DFT results

With r²SCAN+rVV10, we obtain for a (021)-oriented surface of tellurite (tellurium dioxide) (O termination above Te) a displacement of surface oxygen atoms away from the middle of the slab of 0.04 Å.

Calculations on a phosphorus monovacancy (V_P) in As1 Ba1 Ca1 Mg1 P1 in Cmc2_1 with r²SCAN+rVV10 with HSE06 band edges (remark: further charges may be stable) yield a (2+/+) double donor level above the valence band of 0.22 eV, a (2+/+) double donor level below the conduction band of 1.09 eV, a (+/0) donor level above the valence band of 1.29 eV and a (+/0) donor level below the conduction band of 0.02 eV.

Calculations on interstitial sulfur (S_i) in ordered MgTe0.75S0.25 in Pmn2_1 with r²SCAN+rVV10 with HSE06 band edges yield a ZPL energy for electron capture by the -1 charge state of 1.22 eV, a reorganisation energy λ for electron capture by a centre of charge -1 of 0.83 eV, an average phonon energy for electron capture in charge state -1 of 28 meV, a Huang–Rhys factor (lower bound) for electron capture in the -1 charge state of 29.8 and a classical CC-diagram barrier to nonradiative electron trapping by a defect of charge -1 of 0.05 eV.

With DFT (r2SCAN), we obtain for a dilute solid solution of arsenic in Ir2 Si1 in Pnma (remark: it replaces Si) a solution enthalpy at the solid solubility limit of 1.16 eV and a volume change ΔV of 3.2 Å³ per solute atom.

Calculations on nitrogen replacing oxygen (N_O) in Ge1 O6 Sb1 Sc1 in P4_2nm (site 4c at 0.18 0.18 0.49) with r²SCAN with HSE06 band edges yield a 0–0 transition energy for hole capture starting from charge state -1 of 2.15 eV, a d_FC (hole capture, initial charge state -1) of 0.95 eV, a ⟨ħω⟩ (h⁺ capture, initial q = -1) of 61 meV, a lower limit of the Huang-Rhys parameter for hole capture at q = -1 of 15.6, a classical hole capture barrier from the configuration coordinate diagram (initial charge -1) of 0.38 eV and an E_em (radiative h⁺ capture, initial charge -1) of 1.20 eV.

Calculations on a (010)-oriented surface of CrO3 (chromium trioxide) in Ama2 (O termination above O) with r²SCAN+rVV10 yield a scalar surface stress ½ Tr f (positive if tensile) of 0.0 N/m.

Calculations on aluminum replacing magnesium (Al_Mg) in high-pressure clinoenstatite (magnesium metasilicate) (site 4e at 0 0.1 0.25, in the growth that favours it most) with r²SCAN with HSE06 band edges yield a formation energy (E_F = E_g/2) of -0.33 eV.

With r²SCAN+rVV10 with HSE06 band edges, we obtain for magnesium replacing copper (Mg_Cu) in chalcostibite copper antimony disulfide (in the growth that favours it most) a formation energy (charge +1, Fermi level at VBM) of -0.01 eV.

With r²SCAN+rVV10 with HSE06 band edges, we obtain for an antimony monovacancy (V_Sb) in ordered GaSb0.25As0.75 in P-43m (remark: further charges may be stable) a (+/−) transition level above the valence band of 0.37 eV and a (+/−) transition level below the conduction band of 0.46 eV.

Calculations on a (100)-oriented surface of Cd1 Cu4 Ho1 in F-43m (a half layer of Cu termination above Cd) with DFT (r2SCAN) yield an E_vac − E_F of 4.05 eV.

Calculations on a tellurium monovacancy (V_Te) in Se8 Sn3 Te1 in R-3m with r²SCAN+rVV10 with HSE06 band edges yield a (2+/+) double donor level above the valence band of 0.10 eV, a (2+/+) double donor level below the conduction band of 0.21 eV, a (+/0) donor level above the valence band of 0.21 eV and a (+/0) donor level below the conduction band of 0.10 eV.

Calculations on a selenium antisite on the germanium site (Se_Ge) in Ag2 Be1 Ge1 Se4 in I-4 with r²SCAN with HSE06 band edges (remark: further charges may be stable) yield a (0/−) acceptor level above the valence band of 1.27 eV, a (0/−) acceptor level below the conduction band of 0.43 eV, a (−/2−) double acceptor level above the valence band of 1.55 eV and a (−/2−) double acceptor level below the conduction band of 0.14 eV.

With RPA+ on r²SCAN's orbitals, we obtain for germanium interstitial migration in SiC (silicon carbide) (3C, neutral) (remark: r2SCAN's gap at that k-point is only 0.19 eV in one structure, and the RPA is unsure at small gaps; r2SCAN's own value at that k-point differs by 0.56 eV from that with the cell's usual sampling, so the defect's levels disperse or its state differs; this method missed its lab check) an E_mig for diffusion in three dimensions of 1.87 eV.

Calculations on a (100)-oriented surface of Li4 O5 Se1 in C2/c (Li termination above O and Li, from the bulk band edges) with DFT (r2SCAN) yield an electron affinity of 2.35 eV.

Calculations on fluorine replacing selenium (F_Se) in Ge3 Se2 Te1 in P3m1 (site 1c at 2/3 1/3 0.12) with r²SCAN+rVV10 with HSE06 band edges (remark: further charges may be stable) yield a (+/−) transition level above the valence band of 0.53 eV and a (+/−) transition level below the conduction band of 0.16 eV.

With r²SCAN+rVV10, we obtain for a (001)-oriented surface of Ca1 La1 Sb4 in Cmmm (a half layer of Ca termination above 2 Sb) a scalar surface stress ½ Tr f (positive if tensile) of -0.4 N/m.